DFT results

We ran GGA-PBE on Ni3P2Cl2(010) surface in C2/m (7.9 Å thick film) and found that its specific surface energy is 0.25 J/m².
When β-antimony(III,V) oxide(001) surface in C2/c (3.9 Å thick film) is calculated with GGA-PBEsol, the specific surface energy is 0.97 J/m².
When the (010) surface of NbWMo in Fmm2 (4.5 Å film) is calculated with GGA-PBE (remark: doubtful: it includes the strain energy of another functional's geometry), the specific surface energy is 2.76 J/m².
When Sc2InAl3N6(10-10) surface in P31m (4.9 Å thick film) is calculated with PET-OMat-S (machine-learned potential), the specific surface energy is 1.54 J/m².
When monoclinic KO3Cl(010) surface (16.8 Å thick film) is calculated with r2SCAN+D3(BJ) (remark: doubtful: it includes the strain energy of another functional's geometry), the specific surface energy is 0.31 J/m².
When Ag2NiSn(100) surface in Pmn21 (6.8 Å thick film) is calculated with GGA-PBEsol, the specific surface energy is 0.96 J/m².
When ordered Ga0.5Al0.5Sb(11-20) surface in P3m1 (4.4 Å thick film) is calculated with PET-OMat-S (machine-learned potential), the specific surface energy is 0.40 J/m².
When the (100) surface of Ta2VC3 in Immm (9.2 Å film) is calculated with GGA-PBEsol, the specific surface energy is 3.52 J/m².
When fcc aluminium(111) surface (4.7 Å thick film) is calculated with PET-MAD-S 1.6 (machine-learned potential), the specific surface energy is 0.89 J/m². As measured, Al (Fm-3m) has a mean surface energy of 1.14 J/m² (in ultra high vacuum or helium).
We ran MACE-MPA-0 (machine-learned potential) on hafnium dioxide(100) surface in Pca21 (5.3 Å thick film) and found that its specific surface energy is 0.94 J/m².
We ran BLYP on HfNbO4(001) surface in P21/c (5.3 Å thick film) (remark: doubtful: it includes the strain energy of another functional's geometry) and found that its specific surface energy is 1.00 J/m².
When the (0001) surface of TaGe2 in P6222 (4.5 Å film) is calculated with PET-OMat-S (machine-learned potential), the specific surface energy is 1.46 J/m².
We ran GGA-PBEsol on brannerite cadmium metavanadate(010) surface (3.5 Å thick film) and found that its specific surface energy is 0.56 J/m².
When CoTi(110) surface in Pm-3m (8.3 Å thick film) is calculated with LDA (remark: doubtful), the specific surface energy is 2.09 J/m².
We ran PBE+D3 on the (0001) surface of beta-Si3N4 in P63/m (4.4 Å film) (remark: doubtful: it includes the strain energy of another functional's geometry) and found that its specific surface energy is 3.17 J/m². Experimentally, Si3N4 (phase not stated) has a mean surface energy of 1.8 J/m² (clean powder).
We ran LDA on CdHg2S3(11-20) surface in P3m1 (6.3 Å thick film) (remark: doubtful: it includes the strain energy of another functional's geometry) and found that its specific surface energy is 0.49 J/m².
We ran PBE+D3(BJ) on delta′-LiAl3(111) surface (16.3 Å thick film) (remark: doubtful: it includes the strain energy of another functional's geometry) and found that its specific surface energy is 1.14 J/m².
We ran GGA-PBEsol on B2NAs(010) surface in C2/m (4.0 Å thick film) and found that its specific surface energy is 1.45 J/m².
We ran PET-OMat-S (machine-learned potential) on K2AgTaS4(010) surface in Fddd (16.9 Å thick film) and found that its specific surface energy is 0.18 J/m².
We ran PET-OMat-S (machine-learned potential) on the (110) surface of FeCoPd2 in Pmmm (4.4 Å film) and found that its specific surface energy is 1.53 J/m².
When wurtzite aluminium arsenide(10-10) surface in P63mc (7.0 Å thick film) is calculated with PBE+D3(BJ) (remark: doubtful: it includes the strain energy of another functional's geometry), the specific surface energy is 0.85 J/m².
When the (110) surface of zinc-blende CdS in F-43m (14.4 Å film) is calculated with r²SCAN, the specific surface energy is 0.47 J/m².
When the (010) surface of CaF2 in Pnma (5.5 Å film) is calculated with vdW-DF-C09, the specific surface energy is 0.99 J/m². As measured, CaF2 (fluorite, Fm-3m) has a surface energy of 0.45 J/m² (controlled cleavage).
We ran MACE-MPA-0 (machine-learned potential) on IrCoSi4(11-20) surface in R-3m (3.9 Å thick film) and found that its specific surface energy is 1.45 J/m².
When niobium(IV) oxide(110) surface in I41/a (10.3 Å thick film) is calculated with PW91 (remark: doubtful: it includes the strain energy of another functional's geometry), the specific surface energy is 0.93 J/m².
When Heusler MnAu2Al(110) surface (4.5 Å thick film) is calculated with GGA-PBE, the specific surface energy is 0.93 J/m².
We ran WC on ordered Al0.75In0.25N(010) surface in Cm (8.0 Å thick film) (remark: doubtful: it includes the strain energy of another functional's geometry) and found that its specific surface energy is 1.95 J/m².
We ran PET-MAD-S 1.6 (machine-learned potential) on the (11-20) surface of Ge3C in P3m1 (5.5 Å film) and found that its specific surface energy is 0.66 J/m².
We ran LDA on the (10-10) surface of wurtzite GaN in P63mc (8.4 Å film) (remark: doubtful: it includes the strain energy of another functional's geometry) and found that its specific surface energy is 1.81 J/m².
We ran PET-MAD-S 1.6 (machine-learned potential) on ScZr3Si4(100) surface in Imm2 (9.5 Å thick film) and found that its specific surface energy is 2.29 J/m².
When the (010) surface of WTiO4 in Cmmm (13.7 Å film) is calculated with GGA-PBEsol, the specific surface energy is 0.85 J/m².
We ran WC on β-trigermanium tetranitride(0001) surface (7.7 Å thick film) (remark: doubtful: it includes the strain energy of another functional's geometry) and found that its specific surface energy is 2.10 J/m².